{"compound": "thermal ALD of CoAl on Al/Co-terminated CoAl(110) using Co(CO)3(NO), AlCl3 and H2 in sequence", "system": "doses: 10 Pa for 2 s then 100 Pa for 10 s then 100 Pa for 10 s, with 5 s purges", "method": "a mean-field microkinetic model on RPBE//rev-vdW-DF2 (worse than guessing on published processes)", "remark": "this model missed its lab check; growth from the precursor alone may be false; the model has no sink for the precursor's carbon, so any that stays limits growth; saturation is unsure, as dense layers rebuild the surface; self-limited growth, off the film's composition, with solid AlN favoured; not yet steady", "net Al deposition per ALD cycle at 200 °C [atoms/nm²]": 0.00, "net Co deposition per ALD cycle at 200 °C [atoms/nm²]": 0.18}
{"compound": "gas-phase dissociative ionization e⁻ + BMe → B + CH3⁺ + 2 e⁻", "method": "r²SCAN-D4//ωB97X-D3(BJ)", "remark": "not checked against measurements", "reaction threshold energy from thermochemistry at 0 K [eV]": 13.88}
{"compound": "the Σ17 (410)[001] symmetric tilt grain boundary in rock-salt TaC", "method": "r²SCAN + Landauer transport", "remark": "this method missed its lab check on pure metals' clean boundaries; may not be converged", "area-specific resistance [fΩ m²]": 3.99, "electron reflection coefficient R (mean) [%]": 79.8, "Landauer–Büttiker conductance per unit area [×10¹⁵ S/m²]": 0.2000}
{"compound": "gas-phase dissociative ionization e⁻ + SeEtCl → SeCl⁺ + C2H5 + 2 e⁻", "method": "ωB97M-V//ωB97X-D3(BJ)", "remark": "not checked against measurements", "reaction threshold energy from thermochemistry at 0 K [eV]": 11.90}
{"compound": "cubic indium phosphide (InP)", "space_group": "F-43m", "system": "stretched along [100] with all other stress components relaxed to a constant 8 GPa hydrostatic pressure, stress and strain in excess of their hydrostatic values", "method": "DFT-r2SCAN", "d(In–P) of the most stretched bond at tensile strain ε = 12.5% [angstrom]": 2.514, "d(In–P) of the most stretched bond at tensile strain ε = 15% [angstrom]": 2.526, "d(In–P) of the most stretched bond at tensile strain ε = 17.5% [angstrom]": 2.539}
{"compound": "the gas-phase ion-pair formation e⁻ + RhCp(C2H4) → Rh(C2H4)⁺ + Cp⁻ + e⁻", "method": "PBE0-D3(BJ)//ωB97X-D3(BJ)", "remark": "not checked against measurements", "reaction threshold energy from thermochemistry at 0 K [eV]": 8.50}
{"compound": "diamond cubic silicon", "system": "C_Si-H_i pair, charge -1, C3v symmetry, local vibrational mode: the 3rd highest of 4, 2-fold degenerate", "method": "PBEsol at r²SCAN's lattice", "harmonic wavenumber for a supercell of 64 lattice sites with single-k-point sampling [cm-1]": 668}
{"compound": "(O2)_i in a-GaZnO (Ga:Zn = 1:5)", "system": "charge -2, as a peroxide ion, with O bonded to Ga at 2.09 Å, Zn at 2.13 Å, Zn at 2.18 Å, and O bonded to Zn at 1.97 Å, Zn at 2.09 Å", "method": "DFT-r2SCAN", "remark": "a learned potential made the glass", "oxygen–oxygen bond length [angstrom]": 1.497, "wavenumber of the highest harmonic normal mode of the defect in a frozen host [cm-1]": 804, "average net Bader charge on that O [e]": -0.72}
{"compound": "α-cristobalite SiO2(101) slab with single (Q3) silanols at a coverage of 4.9 nm⁻²", "system": "C atom (bonded to 3 H and Al) of intact adsorbed AlMe, surface coverage 0.61 nm⁻²", "method": "r²SCAN ΔSCF on r²SCAN+rVV10 geometries", "remark": "not checked against measurements", "core-level C 1s binding-energy shift (relative to C bonded to 3 H and Al in gaseous AlMe) [eV]": -1.01, "initial-state part of the C 1s shift (relative to C bonded to 3 H and Al in gaseous AlMe) [eV]": -0.23, "final-state (screening) part of the C 1s shift (relative to C bonded to 3 H and Al in gaseous AlMe) [eV]": -0.78}
{"compound": "amorphous InGaZnO4 (a-InGaZnO4)", "system": "In atom (with a share of the trapped electrons; neighbours O at 2.08, 2.12 and 2.30 Å; nearest metal Zn at 2.50 Å; 2.98 Å from the defect) at an O vacancy holding one H (charge -1; as H on metal; the missing O was bonded to 1 In and 3 Zn; nearest metals Zn at 1.7 Å, Zn at 1.9 Å, Zn at 2.6 Å, In at 3.1 Å and Ga at 3.3 Å)", "method": "HSE06 on r²SCAN geometries", "remark": "such values missed their lab check, which had only other elements; a learned potential made the glass; metals trap two of the electrons, and in HSE06 such forms are almost never as stable as charge +1", "QCC C_Q for In-115 [MHz]": 385, "asymmetry parameter η of the electric field gradient tensor": 0.89}
{"compound": "amorphous Si44O66 (SiOₓ, x = 1.5)", "system": "reaction Si-Si + H2O → Si-OH + H-Si of one molecule with one Si-Si bond, at one 2.31 Å bond picked as typical, with the attacked Si bonded to 1 O and 3 Si, and the leaving Si to 3 O and 1 Si at angles of 105°, 111° and 116° to the bond, in the product", "method": "r²SCAN+rVV10", "remark": "the glass is a bond-switching model", "distance of the leaving Si from the Si under attack [angstrom]": 3.05, "distance from the molecule-derived O to the attacked Si site [angstrom]": 1.69, "separation between the incoming molecule's O and the transferred H [angstrom]": 2.26, "r(leaving Si···transferred H) [angstrom]": 1.48}
{"compound": "isolated Ru adatom on Rh(111) under 3% biaxial compressive strain", "method": "DFT-PBEsol", "distance to the closest Rh atom at the energetically most favorable site [angstrom]": 2.40, "height above the topmost atom of the clean surface at the most stable adsorption site [angstrom]": 1.88, "atoms-in-molecules (AIM) charge at the lowest-energy site [e]": 0.21, "absolute Hirshfeld spin moment of the adatom at its most stable site [μ_B]": 1.63, "E(hcp) − E(fcc) [eV]": 0.001}
{"compound": "Si0.5Ge0.5(100), with OH on each dimer's Si and H on its Ge, on alternate sides of the row", "system": "In atom (in C2H6In; bonded to 2 C, and to O and Ge of the surface) of reacted InMe3 (split into C2H6In (on Ge and O) and CH3 (on Si)), coverage 0.82 per nm²", "method": "HSE06 ΔSCF on r²SCAN+rVV10 geometries", "remark": "not checked against measurements; one random arrangement of the alloy; other products may be lower", "ΔBE(In 3d5/2) vs. In bonded to 3 C in InMe3(g) [eV]": -1.65}
{"compound": "cubic magnesium oxide (MgO)", "space_group": "Fm-3m", "system": "Fe_i", "method": "DD-RSH-CAM", "remark": "a lower state may be missing; this method missed its lab check on levels", "0–0 transition energy for hole capture starting from charge state +1 [eV]": 5.62, "relaxation energy for hole capture in charge state +1 [eV]": 1.65, "mean phonon energy ħω for hole capture at q = +1 [meV]": 62, "lower bound to the Huang-Rhys S factor for hole capture at a centre in charge state +1": 26.5, "classical activation energy for non-radiative capture of a hole by the defect with charge +1 [eV]": 2.39, "emission peak energy for radiative hole capture in charge state +1 [eV]": 3.97}
{"compound": "adsorbed CH3CH2CH2C on Ru(10-15)", "method": "optB88-vdW//rev-vdW-DF2", "remark": "the same calculation in rev-vdW-DF2 missed its lab check", "E_form using CH4 gas and H2 gas as references [eV]": 1.97}
{"compound": "Mo(111) slab with a single Sn-for-Mo substitution at 0.7 Å depth", "method": "rev-vdW-DF2", "height of Sn relative to the top atomic plane of the clean surface [angstrom]": -0.21, "deviation of the tin atom from the regular lattice position [angstrom]": 0.51, "shortest Sn–Mo distance [angstrom]": 2.78, "q_Bader(Sn) [e]": -0.24, "largest atomic displacement in the host lattice [angstrom]": 0.20}